PBEsol run on ordered Al1.5Ga0.5O3 (Cm, No. 8), lead on the aluminum site (site 1 of 3), 1 of 9 replaced finished: a = 12.21 Å, cell length b = 3.036 Å, lattice constant c = 5.744 Å, mean distance between the dopant and its 6 nearest neighbours = 2.293 Å, per-atom volume change ΔV/V0 = 6.138 %